formula; symmetry; theory; remark; formation energy [eV/atom]
tetragonal Al1 Pd2 Sb1 Zr2; I-42d; LDA; doubtful: it includes the strain energy of another functional's geometry; -0.8
LiCuS; P-6m2; RPA@r2SCAN; -; -0.8
monoclinic ordered HgS₀.₂₅Te₀.₇₅; Cm; LDA; doubtful: it includes the strain energy of another functional's geometry; -0.1
trigonal Ga4 N1 P2 Sb1; P3m1; MACE-MPA-0 (machine-learned potential); -; -0.1
BaSrPb2O6; I-42m; SCAN; doubtful: it includes the strain energy of another functional's geometry; -1.9
monoclinic ordered TaSi₀.₅Ge₀.₅; P2/m; optB88-vdW; doubtful: it includes the strain energy of another functional's geometry; -0.1
trigonal As2 Ca1 Mn2; P-3m1; r2SCAN; not the ground state; -0.8
tetragonal Ge1 K2 O4 Zn1; I-4; SevenNet-l3i5 (machine-learned potential); -; -1.7
orthorhombic La1 Pd1 Pt4; Cmmm; optB88-vdW; doubtful: it includes the strain energy of another functional's geometry; -0.7
tetragonal Cu2 Ge1 Ti1; P4/mmm; HSE06; -; -0.3
Pt2PdB; Imma; rev-vdW-DF2; doubtful: it includes the strain energy of another functional's geometry; -0.2
trigonal Al1 Mo2 N4 Ti1; P3m1; AM05; doubtful: it includes the strain energy of another functional's geometry; -0.9